Task: estimate the DFT-r2SCAN result for Sc2SbS [R3m].
Answer: 300 K lattice-scattering resistivity in the basal plane 73.56 micro-ohm cm, c-axis electron-phonon resistivity at room temperature 177.8 micro-ohm cm, dimensionless electron–phonon coupling λel-ph 0.644 and electron MFP at room temperature 2.506 nm

Q: What does DFT-r2SCAN give for LaRu2Si2B [P4/mmm]?
A: The 300 K lattice-scattering resistivity in the basal plane is 39.49 micro-ohm cm, the c-axis electron-phonon resistivity at room temperature is 18.29 micro-ohm cm, the dimensionless electron–phonon coupling λel-ph is 0.455 and the electron MFP at room temperature is 6.328 nm.

Task: estimate the DFT-r2SCAN result for Ta2CoAl3 [R-3m] (at 2.5 GPa).
Answer: 300 K lattice-scattering resistivity in the basal plane 41.80 micro-ohm cm, c-axis electron-phonon resistivity at room temperature 31.76 micro-ohm cm, dimensionless electron–phonon coupling λel-ph 0.377 and electron MFP at room temperature 3.943 nm

Q: What does DFT-r2SCAN give for CaYS2 [P6_3/mmc]?
A: The 300 K lattice-scattering resistivity in the basal plane is 28.41 micro-ohm cm, the c-axis electron-phonon resistivity at room temperature is 29.41 micro-ohm cm, the dimensionless electron–phonon coupling λel-ph is 0.347 and the electron MFP at room temperature is 6.970 nm.